DFT results

r²SCAN run on tetragonal Ti₂SiSb₃ (P4̄m2) finished: shear modulus = 71.3 GPa, Young modulus = 174 GPa, Poisson's ratio (μ) = 0.22, density ρ = 6.82 g/cc, modulus of hydrostatic compression = 102 GPa, universal anisotropic index = 0.23
r²SCAN run on MoFeP2 (P63/mmc) finished: shear modulus = 132 GPa, Young modulus = 321 GPa, Poisson's ratio (μ) = 0.22, density ρ = 6.62 g/cc, modulus of hydrostatic compression = 187 GPa, universal anisotropic index = 0.30
r²SCAN run on LaIrF7 (P21/c) finished: shear modulus = 21.7 GPa, Young modulus = 54.7 GPa, Poisson's ratio (μ) = 0.26, density ρ = 5.37 g/cc, modulus of hydrostatic compression = 34.2 GPa, universal anisotropic index = 4.5
r²SCAN run on tetragonal Sc₄MgRu₃ (P4/mmm) finished: shear modulus = 50.5 GPa, Young modulus = 132 GPa, Poisson's ratio (μ) = 0.31, density ρ = 6.02 g/cc, modulus of hydrostatic compression = 115 GPa, universal anisotropic index = 0.19
r²SCAN run on cubic Al₅S₈ (F4̄3m) finished: shear modulus = 28.6 GPa, Young modulus = 75.6 GPa, Poisson's ratio (μ) = 0.32, density ρ = 2.69 g/cc, modulus of hydrostatic compression = 71.6 GPa, universal anisotropic index = 0.07
r2SCAN+rVV10 run on tetragonal Ga₂BiSb (P4̄m2) finished: shear modulus = 29.7 GPa, Young modulus = 74.4 GPa, Poisson's ratio (μ) = 0.25, density ρ = 6.52 g/cc, modulus of hydrostatic compression = 50.0 GPa, universal anisotropic index = 0.47
r2SCAN+rVV10 run on monoclinic CoTeSe₂ (P2₁/m) finished: shear modulus = 15.1 GPa, Young modulus = 38.8 GPa, Poisson's ratio (μ) = 0.29, density ρ = 6.29 g/cc, modulus of hydrostatic compression = 23.1 GPa, universal anisotropic index = 6.1
r²SCAN run on hexagonal La₃CuSnS₇ (P6₃) finished: shear modulus = 27.3 GPa, Young modulus = 70.7 GPa, Poisson's ratio (μ) = 0.30, density ρ = 4.82 g/cc, modulus of hydrostatic compression = 55.8 GPa, universal anisotropic index = 1.3 [experimental value: density = 4.922 g/cm³ (hexagonal, calculated from X-ray cell)]
r²SCAN run on tetragonal Zr₄TaRu₅ (P4/mmm) finished: shear modulus = 82.3 GPa, Young modulus = 218 GPa, Poisson's ratio (μ) = 0.32, density ρ = 10.3 g/cc, modulus of hydrostatic compression = 205 GPa, universal anisotropic index = 0.15
r2SCAN+rVV10 run on monoclinic HgBeTe₂ (Cm) finished: shear modulus = 23.7 GPa, Young modulus = 61.5 GPa, Poisson's ratio (μ) = 0.30, density ρ = 6.93 g/cc, modulus of hydrostatic compression = 50.6 GPa, universal anisotropic index = 0.63
r²SCAN run on orthorhombic CrNiRhIr (Pmm2) finished: shear modulus = 134 GPa, Young modulus = 336 GPa, Poisson's ratio (μ) = 0.26, density ρ = 13.1 g/cc, modulus of hydrostatic compression = 229 GPa, universal anisotropic index = 0.50
r2SCAN+rVV10 run on monoclinic CsRbGeS₃ (C2/m) finished: shear modulus = 9.2 GPa, Young modulus = 23.8 GPa, Poisson's ratio (μ) = 0.30, density ρ = 3.40 g/cc, modulus of hydrostatic compression = 19.1 GPa, universal anisotropic index = 2.2
r²SCAN run on tetragonal Ta₅Mo₄Ni (P4/mmm) finished: shear modulus = 76.7 GPa, Young modulus = 207 GPa, Poisson's ratio (μ) = 0.35, density ρ = 13.8 g/cc, modulus of hydrostatic compression = 233 GPa, universal anisotropic index = 0.58
r²SCAN run on Rh4SiAs3 (Pm) finished: shear modulus = 77.3 GPa, Young modulus = 203 GPa, Poisson's ratio (μ) = 0.31, density ρ = 9.11 g/cc, modulus of hydrostatic compression = 180 GPa, universal anisotropic index = 0.25
r²SCAN run on V4CuAlC2 (P-6m2) finished: shear modulus = 101 GPa, Young modulus = 258 GPa, Poisson's ratio (μ) = 0.27, density ρ = 5.71 g/cc, modulus of hydrostatic compression = 189 GPa, universal anisotropic index = 0.02
r²SCAN run on Ca2In3Ge2 (Cmmm) finished: shear modulus = 20.1 GPa, Young modulus = 52.4 GPa, Poisson's ratio (μ) = 0.30, density ρ = 5.34 g/cc, modulus of hydrostatic compression = 43.9 GPa, universal anisotropic index = 1.4